Computed values

amorphous GeSe, reaction Ge-Se + H2O → Ge-OH + H-Se of one molecule with one Ge-Se bond, at one 2.43 Å bond picked for a low transition state, with the attacked Ge bonded to 2 Se and 2 Ge, and the leaving Se to 2 Ge at an angle of 94° to the bond, with the molecule beside it, before it reacts by r2SCAN+rVV10 (remark: a learned potential made the glass) => Bader atomic charge Q of the attacked germanium centre 0.52 e, AIM charge on the departing selenium atom -0.51 e, Bader charge q of the O from the incoming molecule -1.32 e, QTAIM charge of the transferred H atom 0.62 e